Simulation summary

DFT-HSE06 gives CsTaS3 (P63mc) a calculated Eg^dir of 1.06 eV and a calculated energy gap including spin-orbit interaction of 1.06 eV. r2SCAN+rVV10 predicts that ZnAl10O16 (0001) (R3m) has a surface formation energy of 1.45 J/m². r2SCAN+rVV10 gives Sn3SbAs2 (P-3m1) a shear modulus G of 39 GPa and an E of 98 GPa. r2SCAN+rVV10 predicts that Cd3Nb(H2PO3)8·4H2O (P1) has a volume of 10.1 Å^3/atom. RPA on RPBE's orbitals, for r2SCAN's lowest face predicts that rocksalt thorium(IV) carbide (Fm-3m) has a γ_RPA of 1.19 J/m². DFT-r2SCAN gives Rb2Y2B2TeO10 (P21/c) a net spin moment of 0.00 μB/atom. DFT-r2SCAN predicts that magnesium metaniobate (MgNb2O6) (Pbcn) has a lowest antisite pair formation energy of 1.36 eV. DFT-r2SCAN predicts that Sc9Al3N2 (10-10) (P-3m1) has a surface formation energy of 1.53 J/m². DFT-r2SCAN gives Ba3SrMg2Si4O14 (Cm) a density of 4.12 g/cm3, an E_compound − E_competing phases of 1 meV/atom and a cohesive energy Ec of 6.12 eV/atom. DD-RSH-CAM with spin-orbit coupling predicts that Al2GeS (I-42d) has a calculated DD-RSH-CAM direct–fundamental gap difference Eg,dir − Eg of 0.37 eV. DFT-r2SCAN gives Hf4C3O (Pm) (no spin) a density of 12.89 g/cm3, a cohesive energy Ec of 7.98 eV/atom and a density of states at the Fermi level of 0.206 per eV per atom. the study of a defect (r2SCAN+rVV10, against HSE06's band edges) predicts that iron incorporated on the arsenic sublattice in AsS2 (P21) has a ΔHf of the defect at EF = E_VBM + Eg/2 in its most favorable growth limit of 1.57 eV. DFT-r2SCAN predicts that Hf3SiN2 (P63/mmc) has a net spin moment of 0.00 μB/atom. an optimally tuned hybrid (PBE-based) gives LiGe2N3 (Cmc21) a tuned short-range exact-exchange admixture of 24.5 % and a mean-square spread of the Wannier orbital chosen for optimal tuning of 1.43 Å². a hydrogen-like model (on r2SCAN+rVV10's band mass) gives interstitial C in Sb2SiTe4 (R-3m) (remark: a hydrogen-like estimate) an acceptor level position above Ev of 0.00 eV and a deepest defect level measured from the nearest band edge of 0.00 eV. DFT-r2SCAN gives ScTiNi2Sn2 (R3m) a shear modulus G of 57 GPa and an E of 147 GPa. DFT-HSE06 gives Cs2HgCl2F2 (I4/mmm) a calculated band gap of 3.71 eV. r2SCAN+rVV10 gives RbWOBr4 (C2) a density of 5.20 g/cm3, an E_compound − E_competing phases of 1 meV/atom and a cohesive energy Ec of 3.94 eV/atom. DFT-r2SCAN predicts that TiFePd6 (P4/mmm) has a net spin moment of 0.58 μB/atom. r2SCAN+rVV10 gives NaGeSbO5 (C2/c) a density of 5.05 g/cm3, an E_compound − E_competing phases of -1 meV/atom and a cohesive energy Ec of 4.62 eV/atom. DFT-r2SCAN gives Ba7SrRu16O48 (P-31m) a shear modulus G of 38 GPa and an E of 101 GPa. DFT-r2SCAN predicts that the (111) surface of CuCr2Te4 (Fd-3m) has a work function φ of 4.70 eV. r2SCAN+U gives CuV(PO4)2 (P21/m) a B0 of 55 GPa. r2SCAN+rVV10 gives YZn2 (Fd-3m) a net spin moment of 0.00 μB/atom. r2SCAN+U gives MgNiO2 (P4/mmm) a volume of 9.2 Å^3/atom. the study of doping limits (r2SCAN, against HSE06's band edges) gives Ga4SnC4 (P63mc) an EC − EF at the n-type doping limit of 1.64 eV, a p-type doping limit relative to the valence band maximum of -0.13 eV and a max(n-type doping limit below CBM, p-type doping limit above VBM) of 1.64 eV. r2SCAN+rVV10 gives Y4In2O (I4/mmm) a volume of 24.9 Å^3/atom. DFT-r2SCAN predicts that Y2CoSi2 (C2/m) has an enthalpy of formation of -0.77 eV/atom. DFT (LDA) predicts that Ta2S (001) (Pbcm) has a surface formation energy of 1.00 J/m². DFT-r2SCAN gives Dy4Sb3Se (Cmmm) (remark: 4f moments left out) a net spin moment of 0.00 μB/atom. r2SCAN+rVV10 gives α-BaCaAlF7 an elongation of the equilibrium crystal shape of 1, a degree of flatness of the equilibrium particle shape of 1.29, a percentage of total facet area from the dominant form in the equilibrium morphology of 36 %, a ⟨γ⟩_Wulff of 0.60 J/m², an energy of formation of a 5 nm nanocrystal of -4.105 eV/atom and a sphericity of the Wulff shape of 0.889. r2SCAN, against HSE06's band edges gives interstitial Ag in LaY3O6 (Ia-3) a donor CTL below the CB minimum of 1.14 eV and a deepest defect level measured from the nearest band edge of 1.36 eV.